DFT (r2SCAN) run on Li₂MnTeSe (space group I2₁2₁2₁, no. 24) finished: density = 3.89 g cm⁻³, ΔE vs. competing phases = 46 meV atom⁻¹, cohesive energy Ec = 3.28 eV per atom
DFT (r2SCAN) run on NaB₂CN (space group Pmmn, no. 59) finished: density = 2.16 g cm⁻³, ΔE vs. competing phases = 24 meV atom⁻¹, cohesive energy Ec = 5.82 eV per atom
DFT-PBE run on Rb₂P₃ (space group Fmmm, no. 69) finished: density = 2.65 g cm⁻³, ΔE vs. competing phases = -42 meV atom⁻¹, cohesive energy Ec = 2.86 eV per atom
DFT (r2SCAN) run on Rb₂LiLaBi₂ (space group P4̄m2, no. 115) finished: density = 4.96 g cm⁻³, ΔE vs. competing phases = 11 meV atom⁻¹, cohesive energy Ec = 2.72 eV per atom